DFT results

compound  symmetry  system  method  remark  result  experimental value
monoclinic NbS<sub>8</sub>SnZr<sub>2</sub>  P2/m  -  HSE06+D3(BJ)  -  V/N 20.6 Å3/atom  -
Al4C2SSe  I-4  -  PET-OMat-S+D3(BJ) (machine-learned potential)  without LO-TO splitting  highest-frequency Γ mode without LO–TO splitting 763 cm⁻¹  -
InScN2  P-3m1  -  rev-vdW-DF2  -  lowest Γ-point phonon frequency excluding acoustic modes (imaginary reported as negative) 110.4 cm⁻¹  -
tetragonal LiNaRaSe<sub>4</sub>Sn  I-4  -  HSE06  -  calculated lowest direct bandgap 3.025 eV; median of the optical transition energies 6.431 eV  -
tetragonal Ca<sub>2</sub>NbO<sub>4</sub>  I4/mmm  -  r2SCAN  -  crystal density 4.173 g/cm^3; ⟨d<sub>NN</sub>⟩ 2.060 Å; unit-cell parameter a 3.976 Å; lattice parameter c 11.94 Å; ⟨d⟩ from the Nb site to its 6 NNs 2.004 Å  -
C16H11BrO  P21/c  at 1 GPa  r²SCAN+rVV10  -  m<sub>h</sub>* (harmonic average over directions) 3.429 m_e  -
anatase TiO2  I41/amd  -  HSE06  -  calculated lowest direct bandgap 4.022 eV; total energy with respect to the Pbcn structure -27.98 meV per atom  smallest direct gap 3.5 eV (anatase)
tetragonal CdGaOY<sub>2</sub>  P4/mmm  -  PBEsol  -  compression modulus 84 GPa  -
PtNi3Si2  P-6m2  at 1.5 GPa  TM  -  V/N 11.7 Å3/atom  -
2H-NbSe<sub>2</sub>  P6<sub>3</sub>/mmc  -  r²SCAN+D3(BJ)  -  unit-cell parameter a 3.459 Å; lattice parameter c 12.90 Å; crystal density 6.229 g/cm^3; ⟨d<sub>NN</sub>⟩ 2.598 Å; minimum first-shell coordination distance d<sub>min</sub> of Se 2.598 Å; longest Se–neighbour distance in the first coordination sphere 2.598 Å  a = 3.44 Å (2H (C27)), density 6.25 g/cm³
C4H4I2CdN2  C2/c  -  r²SCAN+D3(BJ)  -  ΔH<sub>f</sub> -0.19 eV/atom  -
rhombohedral GaInMgSe<sub>4</sub>  R3m  -  PBEsol+D3  without LO-TO splitting  highest-frequency Γ mode without LO–TO splitting 322 cm⁻¹  -
Zr2SOH2Br2  Pm  +2.4% shear strain between [100] and [010]  r²SCAN+D3(BJ)  -  optical absorption threshold at 10 per micron 2.999 eV; power reflection coefficient at 589 nm 21.57 %; n(589 nm) 2.735; k (589 nm) 0.000; n(193 nm) 2.142; k (193 nm) 1.751  -
Hf3Pt2NiAl3  P-62m  -  r2SCAN  -  unit-cell parameter a 7.049 Å; lattice parameter c 3.504 Å; crystal density 11.73 g/cm^3; ⟨d<sub>NN</sub>⟩ 2.623 Å  -
L12 Pt<sub>3</sub>Ti  -  -  RPA@r²SCAN  -  ΔH<sub>f</sub> -0.88 eV/atom  -
rhombohedral MoO<sub>6</sub>W  R3m  -1% biaxial strain in the (0001) plane  PBEsol  -  m<sub>h</sub>* (harmonic average over directions) 1.690 m_e; strain energy 2.132 meV per atom; half-trace of the in-plane stress tensor (compression negative) -2.349 GPa  -